Calculated properties

PET-OMat-S (machine-learned potential) gives Be2MgCdSe4 (space group I-4) a volume per atom of 22.2 Å3/atom.

GGA-PBEsol predicts that Ba4BiTe2Br (space group I4/mmm) has a volume per atom of 41.5 Å3/atom.